Calculated properties

Crystal  Case  Functional  Remark  Shortest W-W distance within the cluster [Å]  Shortest distance to a surface N atom [Å]  Net Bader charge on the cluster [e]  Net Hirshfeld spin moment on the cluster [μB]  Adhesion energy against the free cluster frozen in this shape (positive if bound) [eV]
a 6-atom W cluster on θ-TaN(0001), with a full layer of NH in the places of the next N  lowest flat-lying form  PBEsol  an idealized termination  2.26  2.01  2.05  1.5  4.98